First-principles data

GGA-PBEsol run on iron zirconium silicide Fe2ZrSi2 [I4/mmm], (100)-oriented surface, 7.6 Å thick layer (remark: doubtful) finished: average nearest-neighbor distance ⟨d_NN⟩ = 2.348 Å, extent of the slab's atomic coordinates along the surface normal = 5.923 Å, shortest interatomic distance = 2.194 Å
r²SCAN run on indium(I) iodide [Cmcm], (010)-oriented surface, 6.2 Å thick layer finished: average nearest-neighbor distance ⟨d_NN⟩ = 3.191 Å, extent of the slab's atomic coordinates along the surface normal = 3.642 Å, shortest interatomic distance = 3.191 Å
GGA-PBEsol run on Pb2SnSe2Te [Imm2], (100)-oriented surface, 8.7 Å thick layer finished: average nearest-neighbor distance ⟨d_NN⟩ = 2.840 Å, extent of the slab's atomic coordinates along the surface normal = 6.789 Å, shortest interatomic distance = 2.751 Å
GGA-PBE run on rutile VO2 [P42/mnm], (100) surface, 11.5 Å film finished: average nearest-neighbor distance ⟨d_NN⟩ = 1.856 Å, extent of the slab's atomic coordinates along the surface normal = 11.13 Å, shortest interatomic distance = 1.749 Å
GGA-PBE run on AlGa5Se3S3, 2D slab finished: average nearest-neighbor distance ⟨d_NN⟩ = 2.412 Å, distance between the outermost atomic planes = 4.738 Å, lattice parameter a = 6.437 Å, mean interatomic distance between aluminum and its 4 nearest neighbouring atoms = 2.449 Å, mean interatomic distance between gallium and its 4 nearest neighbouring atoms = 2.439 Å
r²SCAN run on Sr3As4 [Fdd2], (010) surface, 4.4 Å film finished: average nearest-neighbor distance ⟨d_NN⟩ = 2.767 Å, extent of the slab's atomic coordinates along the surface normal = 2.714 Å, shortest interatomic distance = 2.506 Å
GGA-PBEsol run on Sr2CN2Cl2 [C2/m], (010)-oriented surface, 10.6 Å thick layer finished: average nearest-neighbor distance ⟨d_NN⟩ = 2.080 Å, extent of the slab's atomic coordinates along the surface normal = 8.733 Å, shortest interatomic distance = 1.234 Å
GGA-PBE run on Co2Cu2Al intermetallic [I4/mmm], (001)-oriented surface, 14.6 Å thick layer finished: average nearest-neighbor distance ⟨d_NN⟩ = 2.459 Å, extent of the slab's atomic coordinates along the surface normal = 13.02 Å, shortest interatomic distance = 2.439 Å